Computed values

crystal, system, theory, remark, energy of the transition state relative to the neutral passivated site alone and H2O in the gas [eV], energy of the final state relative to the neutral passivated site alone and H2O in the gas [eV]
SiO₂ on Si₀.₅Ge₀.₅(001) with the in-plane lattice parameter of the Si₀.₅Ge₀.₅ fixed to that of Si, "Si dangling bond (backed by two Si and one Ge, a centre of the Pb family) near the interface, 0.9 Å into the Si0.5Ge0.5 from interface 1, total charge 0, reaction: Si-F + H2O → Si-OH + HF", RPBE, one path at one site in one model; not checked against measurements, 1.44, 0.61